1. LaAu, thin film exposing the (110) face, about 10 Å thick, with scandium in place of the outermost lanthanum: DFT-PBEsol electron work function 3.49 eV
2. Cu in Fm-3m, (001) surface, 8.9 Å film: DFT-PBE electron work function 4.32 eV; vs experiment: work function = 4.59 eV (fcc, single crystal, (001) face)